Simulation summary

HSE06 run on monoclinic F5TlU in P21/c, monoclinic finished: size of the largest magnetic moment inside any uranium atomic sphere = 1.66 Bohr magnetons
r2SCAN run on orthorhombic F2Li5PSe4 in Amm2, orthorhombic finished: hole mass along the b-axis = 0.57 m₀, a-axis hole effective mass = 2.2 m₀, hole effective mass along the c axis = 2.5 m₀
r²SCAN+U run on Sr2CoTeO6 in P-1 finished: net spin moment = 0.00 μB/atom
r²SCAN+rVV10 shifted to the HSE06 gap run on orthorhombic C11H12Cl2N2S2 in Fdd2, orthorhombic finished: refractive index for 589 nm light polarised parallel to the a-axis = 1.91, refractive index along the b axis at 589 nm = 2.18, refractive index for 589 nm light polarised parallel to the c-axis = 1.73
r²SCAN+rVV10 run on YSnTe in P4/nmm finished: enthalpy of formation = -1.15 eV atom⁻¹
r²SCAN+U run on orthorhombic BaFe2HoO5 in Pmma, orthorhombic finished: 2p-projected electron count per O site in the occupied bands = 5.1, barycentre of the filled part of the O 2p band referenced to the valence band edge Ev = -3.74 eV
r2SCAN run on hexagonal Au3CaIn2 in P6/mmm, hexagonal finished: ε1 at 633 nm = -10, imaginary part of the dielectric constant at a wavelength of 633 nm = 14
r²SCAN+rVV10 run on monoclinic Na2Se8U3 in C2/m, monoclinic finished: net magnetization = 0.058 T
r²SCAN shifted to the HSE06 gap run on orthorhombic F6PbRbRh in Imma, orthorhombic finished: refractive index for 589 nm light polarised parallel to the a-axis = 1.73, refractive index along the b axis at 589 nm = 1.68, refractive index for 589 nm light polarised parallel to the c-axis = 1.68
r²SCAN+rVV10 shifted to the HSE06 gap run on SrSc2Se4 in Cmcm finished: calculated onset energy in excess of the band gap Eg = 0.65 eV, optical absorption edge at 10 μm⁻¹ (direct transitions only) = 2.95 eV, α at 589 nm (direct transitions only) = 2.4 per μm, ideal PCE at 0.5 μm absorber thickness (direct transitions only) = 13.7 %
r²SCAN+rVV10 run on hexagonal SnTaTe2 in P-6m2, hexagonal finished: intraband plasma frequency = 3.42 eV, Fermi velocity vF (rms) = 4.52 ×10⁵ m/s, bulk resistivity × electron mean free path = 23.8 ×10⁻¹⁶ Ω m², smallest principal plasma frequency = 1.83 eV, largest principal plasma frequency = 3.98 eV, resistivity–mean free path product along the best axis = 18.2 ×10⁻¹⁶ Ω m²
r²SCAN+rVV10 shifted to the HSE06 gap run on orthorhombic Br3Cl4Pb2Rb3 in Imm2, orthorhombic finished: optical absorption edge at 1 μm⁻¹ (direct transitions only) = 3.08 eV, calculated onset energy in excess of the band gap Eg = 0.00 eV, optical absorption edge at 10 μm⁻¹ (direct transitions only) = 3.55 eV, α at 589 nm (direct transitions only) = 0.00 per μm, ideal PCE at 0.5 μm absorber thickness (direct transitions only) = 3.7 %